Calculated properties

tetragonal Ta₂MnRu in P4/mmm; MACE-MPA-0 (machine-learned potential); bulk elastic modulus: 241 GPa
monoclinic Pt₈PdAl₂ in C2/m; PET-OMat-S (machine-learned potential); bulk elastic modulus: 210 GPa
orthorhombic HfTiNi₂GaBi in Fdd2; SevenNet-l3i5 (machine-learned potential); bulk elastic modulus: 116 GPa
Mg3RhZn8 in R3m; PET-MAD-S 1.6 (machine-learned potential); bulk elastic modulus: 81 GPa
Sc4LiAg3Se8 in I-4; PET-OMat-S (machine-learned potential); bulk elastic modulus: 56 GPa
monoclinic Pb₄Sn₄S₂Te₅Se in P2/m; PET-MAD-S 1.6 (machine-learned potential); bulk elastic modulus: 43 GPa
orthorhombic VW₃ in Immm; DFT (PBEsol); bulk elastic modulus: 295 GPa
monoclinic Ca₃In₂As₄ in C2/m; PET-OMat-S (machine-learned potential); bulk elastic modulus: 34 GPa